cubic AlHg7 (space group Fm-3m, #225); DFT (PBEsol); V/N: 22.2 A^3/atom
NiAuCu3In (space group P-6m2); DFT-LDA (remark: doubtful: it includes the strain energy of another functional's geometry); E_form: 0.04 eV per atom